Computed values

crystal, space group, method, atomic volume [Å³/atom]
Cu2 P1 Se3, Imm2, r2SCAN, 20.6